tetragonal CoNiBe2 (100) surface (I4/mmm, tetragonal), spin-unpolarized by r²SCAN -> work function 5.04 eV